First-principles data

At the r2SCAN+rVV10 level, a (001)-oriented surface of SbAs3Te6 (P2_1/m) shows a surface energy of 0.21 J/m2. According to a fit to the RPA's screening (on r2SCAN's bands), BiTaO4 (Pnna) has an inverse range of the screening of 1.35 Å⁻¹. At the r2SCAN meta-GGA level, a (110)-oriented surface of Y4Ga2O (Cmce) shows a surface energy of 1.10 J/m2. According to derived from AMSET without the carriers' screening of phonons (r2SCAN's bands fitted to HSE06's, with spin-orbit coupling), and from the phonons' Boltzmann equation (r2SCAN+rVV10), KSb2Se4 (P-1) has a peak figure of merit with holes at 600 K for the lattice scaled from 300 K of 0.59. According to HSE06 hybrid DFT, CdIn4P4Se (R3m) has a magnetic moment of 0.00 μB/atom. At the MPB, on r2SCAN with the gap of HSE06 level, K2LiInAs2 (Cmce) shows a least pitch of two waveguides at 1310 nm of 1115 nm. At the r2SCAN+rVV10 level, a (001)-oriented surface of RbAg3Te2 (C2/m) shows a surface energy of 0.33 J/m2. According to rev-vdW-DF2, ZrS5 (Cmcm) has a volume of 22.2 Å³/atom.